When substitutional Pb on the Ti site (Pb_Ti) in titanium aluminum nitride Ti2AlN (P63/mmc) (2.78% Pb) is calculated with DFT-r2SCAN, the a-axis lattice constant is 2.983 Å, the lattice parameter c is 13.73 Å, the ⟨d⟩ from the doped site to its 3 NNs is 2.661 Å and the volumetric strain based on volume per atom is 1.295 %.

When substitutional Zn on the Ni site (Zn_Ni) in Ba-Ni-Cu compound Ba6NiCu (P-31c) (1 in 4) is calculated with DFT-HSE06, the D(E) averaged from about 0.4 eV below to about 0.4 eV above E_F is 0.913 states/eV per atom.

When Sn substituting for W (site 1 of 3) in W2N3 (Cm) (1 in 12) is calculated with DFT-PBEsol, the substitution energy is 7.55 eV.

When a neutral Ti vacancy (site 2 of 3) in Ti4CoCu3 (I4mm) (32-atom cell) is calculated with DFT-r2SCAN, the D(E) averaged from about 0.4 eV below to about 0.4 eV above E_F is 0.869 states/eV per atom.

We ran DFT-r2SCAN on a (10-11) slab of Au-Cu compound Au6Cu7 (R-3m) (12.6 Å film) (remark: doubtful) and found that its D(E) averaged from about 0.2 eV below to about 0.2 eV above E_F is 0.321 states/eV per atom.

We ran HISS on a (110) thin film of molybdenum(IV) oxide (MoO2) (about 10 Å thick, with Se for the outermost O) and found that its calculated E_g is 0.00 eV.

When the Ba-Cu-Pt compound Ba4CuPt7 (Cmm2) (close pair) is calculated with GAM (remark: doubtful: it includes the strain energy of another functional's geometry), the defect–defect interaction energy (negative if attractive) is 0.092 eV.

We ran DFT-PBEsol on Ta substituting for Nb in NbSn5 (Pmma) (1 in 4) and found that its substitution energy is 0.49 eV.

We ran DFT-r2SCAN on substitutional Pb on the Al site (Pb_Al) (next to 4 P) in Al4P3As (Pmm2) (1 in 16) and found that its a-axis lattice constant is 3.945 Å, its b-axis length is 7.880 Å, its lattice parameter c is 5.576 Å, its ⟨d⟩ from the doped site to its 4 NNs is 2.689 Å and its volumetric strain based on volume per atom is 2.678 %.

When a neutral vacant Sn site (Va_Sn) in Sr-Rh-In-Sn compound Sr3RhIn3Sn2 (P31m) (27-atom cell, from the pure elements) is calculated with SevenNet-l3i5 (machine-learned potential), the formation energy is 0.64 eV.

We ran DFT-r2SCAN on the Nb-V-Fe compound NbV5Fe2 (I4/mmm) (remark: doubtful: it includes the strain energy of another functional's geometry) and found that its enthalpy of mixing ΔH_mix from the P4/mmm end members Nb3Fe and V3Fe is 82.02 meV atom⁻¹.

We ran mBEEF on P substituting for As (site 3 of 4) in In2Ga2Al3As7 (Cm) (1 in 14) (remark: doubtful: it includes the strain energy of another functional's geometry) and found that its substitution energy is -0.12 eV.

We ran DFT-HSE06 on substitutional Al on the Pt site (Al_Pt) (6-fold site) in Ba-Pt-Ga compound Ba3Pt7Ga2 (C2/m) (1 in 21) and found that its D(E) averaged from about 0.4 eV below to about 0.4 eV above E_F is 0.298 states/eV per atom.

When Te substituting for I in HfBr2I2 (P-1) (1 in 12) is calculated with HSE06+D3(BJ), the calculated largest energy gap near the Fermi level is 1.637 eV, the calculated E_gap (HOMO-LUMO) is 1.406 eV, the cell spin magnetic moment is 1 μB and the maximum spin magnetic moment on a single atom is 0.539 μB.

When a (100) slab of nickel germanide Ni3Ge (I4/mmm) (3.6 Å film) is calculated with SCAN+rVV10, the workfunction is 4.84 eV.

When substitutional Ge on the As site (Ge_As) (6-fold site) in strontium triarsenide (SrAs3) (C2/m) (2.08% Ge) is calculated with DFT-PBEsol, the D(E) averaged from about 0.4 eV below to about 0.4 eV above E_F is 0.150 states/eV per atom.

We ran r2SCAN+D3(BJ)-ATM+SOC on a neutral S self-interstitial (S_i) in Y2CS (R-3m) (28-atom cell) and found that its calculated largest energy gap near the Fermi level is 0.464 eV and its calculated E_gap (HOMO-LUMO) is 0.464 eV.

When substitutional Pb on the Al site (Pb_Al) in scandium indium aluminum nitride ScInAl2N4 (C2/m) (1 in 8) is calculated with r2SCAN+rVV10 (remark: doubtful: it includes the strain energy of another functional's geometry), the substitution energy is 7.18 eV.

We ran DFT-HSE06 on a (110) slab of cesium mercury fluoride Cs2HgF6 (Fm-3m) (12.8 Å film) (remark: doubtful: it includes the strain energy of another functional's geometry) and found that its surface formation energy is -0.06 J/m².

When the hafnium zirconium nitride Hf3ZrN2 (C2/m) is calculated with r2SCAN+rVV10, the D(E) averaged from about 0.4 eV below to about 0.4 eV above E_F is 0.624 states/eV per atom.

We ran HSE12 on a (010) slab of Al3BNP3 (Cm) (7.0 Å film) and found that its calculated E_g is 2.20 eV.

We ran DFT-r2SCAN on BaMg2P2O8 (P-3) and found that its V/N is 15.2 Å3/atom.

When a neutral O interstitial in CdRhF6 (R-3) (32-atom cell) is calculated with B3PW91 (remark: doubtful), the calculated largest energy gap near the Fermi level is 2.301 eV.

When a (001) slab of CsO4Br (I41/amd) (14.8 Å film) is calculated with HSE12s, the calculated minimum direct band gap is 6.320 eV.

When a (100) slab of zirconium indium telluride ZrInTe (I4/mmm) (6.0 Å film) is calculated with DFT-r2SCAN, the workfunction is 4.17 eV.

We ran revTPSS on the niobium molybdenum aluminum carbide NbMo3Al2C2 (P3m1) and found that its D(E) averaged from about 0.4 eV below to about 0.4 eV above E_F is 0.517 states/eV per atom.

We ran WC on a (10-11) thin film of magnesium lanthanum arsenide Mg2LaAs2 (about 10 Å thick (on the ordered crystal's own axes), with Bi for the outermost As) and found that its calculated E_g is 0.00 eV.

We ran DFT-PBEsol on a (11-20) slab of YLi2O6I (R-3) (5.1 Å film) and found that its surface formation energy is 1.24 J/m².

We ran SG4 on a (001) slab of uranium molybdenum carbide UMoC2 (Pnma) (16.5 Å film) (remark: doubtful: it includes the strain energy of another functional's geometry) and found that its surface formation energy is 3.36 J/m².

We ran rigid-ion Morse (force field) on the barium strontium tin oxide Ba3SrSn2O8 (Cm) (remark: doubtful) and found that its polycrystalline transverse sound velocity is 2.792 km s⁻¹ and its θ_D^el is 367.6 K.

When substitutional Bi on the Si site (Bi_Si) in titanium silicide Ti3Si (Cmcm) (1 in 8) is calculated with DFT-r2SCAN (remark: doubtful: the cells may differ in a second way, such as a distortion that only some of them made, so their differences needn't come from the stated change), the a-axis lattice constant is 6.074 Å, the b-axis length is 9.219 Å, the lattice parameter c is 4.542 Å, the ⟨d⟩ from the doped site to its 12 NNs is 2.915 Å and the volumetric strain based on volume per atom is 2.886 %.

When the cesium rubidium fluoride CsRb3F8 (Immm) is calculated with r2SCAN+SOC, the V/N is 19.2 Å3/atom.